WC predicts that rhombohedral Cu₃TeS₃Cl in R3m ((0001) biaxial strain, ε∥ = +3%, ε⊥ = 0) has an electron band mass of 0.33 m_e. rev-vdW-DF2 gives monoclinic ordered SnS₀.₂₅Se₀.₇₅ in Pm (under uniaxial strain of +2% in the [001] direction) (remark: doubtful) an electron band mass of 0.23 m_e.